First-principles data

a pair of neutral Fe and Cs atoms in vacuum (lowest electronic state found, relative to the separate atoms) was studied in scalar-relativistic ωB97M-V (remark: not checked against measurements), where its interatomic potential at 0.3 Å equals 8777.8 eV, its interatomic potential at 0.35 Å equals 5922.2 eV, its interatomic potential at 0.4 Å equals 4153.9 eV, its interatomic potential at 0.45 Å equals 2968.4 eV, its interatomic potential at 0.5 Å equals 2119.4 eV and its interatomic potential at 0.6 Å equals 1143.6 eV.